First-principles data

LAK on r²SCAN geometries gives an O atom (bonded to 2 In and 1 Ga; 3.93 Å from the defect) at an O vacancy (charge 0; the missing O was bonded to 2 Ga and 1 Zn; nearest metals Zn at 1.5 Å, Ga at 1.5 Å, Ga at 2.6 Å, In at 3.3 Å and In at 3.8 Å) in a-InGaZnO4 (low density, 5.24 g/cc) (remark: such values missed their lab check; a learned potential made the glass; includes a lasting rearrangement of the glass) a C_Q(¹⁷O) of 5.14 MHz.